ordered In$_{0.25}$Ga$_{0.75}$Sb [No. 38] by DFT (r2SCAN) => calculated density 5.532 g/cm³, ⟨d$_{NN}$⟩ 2.679 Å, lattice constant a 4.413 Å, unit-cell edge length b 8.835 Å, lattice parameter c 12.49 Å, avg. NN distance at the Sb site (4 neighbors) 2.705 Å